First-principles data

AuAl (Cmcm) by PBEsol → density of states within about 0.2 eV of the Fermi level 0.260 states/eV per atom, mean Fermi velocity 11.19 10⁵ m/s
EuSrTi2O6 (I-42m), +1.5% biaxial strain in the (001) plane by LDA → density of states within about 0.2 eV of the Fermi level 1.038 states/eV per atom, spin polarisation near the Fermi level 87.54 %, largest spin moment on one atom 6.531 μB
Ni3AuSn2Sb (Cm), +2% biaxial strain in the (001) plane by PBEsol → density of states within about 0.2 eV of the Fermi level 0.475 states/eV per atom, energy relative to the unstrained cell 6.813 meV/atom, mean in-plane stress, positive in tension 3.213 GPa
Ca8Ir (Fm-3m) by r²SCAN (remark: doubtful) → density of states within about 0.2 eV of the Fermi level 0.691 states/eV per atom
PdAl2F5 (P4/mmm) by vdW-DF-cx → density of states within about 0.2 eV of the Fermi level 0.098 states/eV per atom
WNi8 (I4/mmm), -2.4% axial strain in the [100] direction by N12 → density of states within about 0.2 eV of the Fermi level 1.094 states/eV per atom, energy relative to the unstrained cell 5.649 meV/atom, uniaxial stress, positive in tension -7.082 GPa
Mn6NiBi2 (P-62m) by HSE06 → density of states within about 0.2 eV of the Fermi level 0.169 states/eV per atom, largest spin moment on one atom 4.486 μB
LaPd4Zn (F-43m) by PBEsol → density of states within about 0.2 eV of the Fermi level 0.392 states/eV per atom, energy relative to the Cmmm structure 113.3 meV/atom